Computed values

Crystal & Space group & Theory & Remark & net spin moment [Bohr magnetons per atom] \\
\hline
Ca$_{2}$AlGe & Amm2 & DFT (r2SCAN) & - & 0.0 \\
MnCrF$_{5}$ & C2/c & r2SCAN+U & the magnetic order is undecided & 1.1 \\
Gd2Cu2As3O & P4/nmm & DFT (r2SCAN) & the magnetic order is undecided & 0.0 \\
NbTcBe$_{4}$ & F$\bar{4}$3m & DFT (r2SCAN) & - & 0.0 \\
La4GeS3 & I4/mmm & DFT (r2SCAN) & - & 0.0 \\
BiTeSe$_{4}$ & P2/m & rev-vdW-DF2 & - & 0.0 \\
GaTiTaO$_{6}$ & P4$_{2}$nm & r2SCANh & - & 0.0 \\
ScPd$_{2}$In$_{2}$ & P$\bar{3}$m1 & DFT (r2SCAN) & - & 0.0 \\
CuIn$_{3}$Se$_{5}$ & P1 & DFT (r2SCAN) & - & 0.0 \\
Cu$_2$CeTl$_2$Se$_4$ & C2/m, no. 12 & hybrid DFT (HSE06) & - & 0.0 \\
VB2O4 & P21/c & r2SCAN+U & - & 0.0 \\
Mg14ZnVO16 & P4/mmm & r2SCAN+U & - & 0.0 \\
B1 barium telluride & - & hybrid DFT (HSE06) & - & 0.0 \\
aluminum sulfide & I4$_{1}$/amd & hybrid DFT (HSE06) & - & 0.0 \\
Mg$_{2}$NbN$_{3}$ & Cmc2$_{1}$ & DFT (r2SCAN) & - & 0.0 \\
Hf5VSi4 & P4/m & DFT (r2SCAN) & - & 0.0 \\